DFT results

DFT (PBEsol) predicts that Ga3Al2N3Bi2 in No. 160 (remark: doubtful) has a DOS within ~0.2 eV of E_F of 0.156 states/eV per atom.
TPSS gives Ru3Pd2Ge2Si3 in No. 65 (remark: doubtful) a DOS within ~0.2 eV of E_F of 0.304 states/eV per atom.
DFT-LDA predicts that Pb2TiNbO6 in No. 123 has a DOS within ~0.2 eV of E_F of 0.224 states/eV per atom.
DFT (PBE) predicts that TaW2N3 in P-6m2 (-2% biaxial strain in the (0001) plane) has a DOS within ~0.2 eV of E_F of 0.414 states/eV per atom, a strain energy of 19.27 meV atom⁻¹ and an avg. in-plane stress (+ = tension) of -14.89 GPa.
MS2 gives NbWS2Se2 in No. 156 a DOS within ~0.2 eV of E_F of 0.458 states/eV per atom.
rev-vdW-DF2 predicts that Ge2Ga2Te5 in No. 164 (biaxially strained by +1.5% in the (0001) plane) (remark: doubtful) has a DOS within ~0.2 eV of E_F of 0.382 states/eV per atom and a strain energy of 2.653 meV atom⁻¹.
DFT (PBE) predicts that ordered KMnP0.5As0.5 in No. 99 has a DOS within ~0.2 eV of E_F of 0.347 states/eV per atom and a max. atomic spin moment m_s of 3.293 Bohr magnetons.
DFT (r2SCAN) gives ordered Hf0.25Ti0.75Si in No. 6 (biaxially strained by -1% in the (001) plane) a DOS within ~0.2 eV of E_F of 0.266 states/eV per atom, a strain energy of 3.134 meV atom⁻¹ and an avg. in-plane stress (+ = tension) of -3.095 GPa.